Compound  Symmetry  Case  Functional  Remark  Result  experimental value
HfZr3C4  Pm-3m  -2% uniaxial strain along [111]  r²SCAN  -  density of electronic states g(E) within roughly 0.2 eV on either side of the Fermi level 0.106 states/eV per atom; energy relative to the unstrained structure 6.726 meV/atom; uniaxial stress (tension positive) -8.288 GPa  -
RuCoSi₄  R3̄m, No. 166  under 8 GPa pressure  PBEsol  -  density of electronic states g(E) within roughly 0.2 eV on either side of the Fermi level 0.344 states/eV per atom  -
ScYGaN₃  P3m1, No. 156  cell parameters taken from ScInGaN₃  PBEsol  -  lowest optical phonon frequency at Γ (imaginary shown as negative) 112.7 cm^-1; average electronic part of the relative permittivity 9.844; n∞ (orientational average) 3.138  -
Ga2PAs  Pmn21  -  GFN1-xTB (tight binding)  -  cell volume per atom 23.2 A^3/atom  -
MgTiO₃  P4mm, No. 99  -  LDA+U  doubtful  mh* (harmonic average over directions) 1.317 mₑ  -
Sn₃GeO₄  Cm, No. 8  -  PBE0  -  calculated smallest valence-to-conduction band gap at the same k-point 2.961 eV  -
InS  C2/m, No. 12  -  PET-OMat-S (machine-learned potential)  doubtful: it includes the strain energy of another functional's geometry  relative energy vs. the P63/mmc polymorph 37.70 meV/atom  -
Ba₂YInSe₅  Cmc2₁, No. 36  ε_biax = +1% in the (001) plane, all other strains zero  LDA  -  electron band mass 0.20 mₑ  -
AlSb  P63/mmc  -  PET-MAD-S 1.6 (machine-learned potential)  -  energy difference ΔE with respect to the zincblende phase 285.3 meV/atom  -
Sr6SnPbO2  I4/mmm  -  PBE  -  cell volume per atom 27.9 A^3/atom  -
BaCl2  Pnma  -2.25% biaxial strain in the (100) plane  PBEsol  -  lowest optical phonon frequency at Γ (imaginary shown as negative) 37.34 cm^-1; average electronic part of the relative permittivity 3.444; n∞ (orientational average) 1.856  unstrained BaCl2 (α, Pnma): refractive index 1.73 (at 589 nm)
IrPtO₄  P3̄m1, No. 164  -  PBE+D3(BJ)  -  density of electronic states g(E) within roughly 0.2 eV on either side of the Fermi level 0.445 states/eV per atom; G_Hill 48.29 GPa; modulus of elasticity (Hill average) 120.6 GPa; elastic constant C11 359.2 GPa; elastic constant C12 108.7 GPa; elastic constant C13 23.71 GPa  -